Calculated properties

* underdense amorphous InGaZnO₄ of density 4.75 g/cm³, In atom (bonded to 6 O; to 5 O without the defect; 3.97 Å from the defect) at an O vacancy (charge +2; the missing O was bonded to 3 In; nearest metals In at 2.4 Å, In at 2.6 Å, In at 2.9 Å, Zn at 3.1 Å and In at 4.0 Å): DFT-r2SCAN (remark: such values missed their lab check, which had only other elements; a learned potential made the glass) ¹¹⁵In NMR quadrupolar coupling parameter C_Q -185 MHz, η_Q 0.62